DFT results

Within DFT (r2SCAN), PtIn7GeO8 [F-43m] is found to have a density of states at the Fermi level of 0.19 per eV per atom.
Ag3Ga5 [Imm2] was studied in DFT (r2SCAN), where its density of states at the Fermi level equals 0.31 per eV per atom.
Within DFT (r2SCAN), Ba5In4 [C2/m] is found to have a density of states at the Fermi level of 0.73 per eV per atom.
HfPdPtIn [F-43m] was studied in DFT (r2SCAN), where its density of states at the Fermi level equals 0.49 per eV per atom.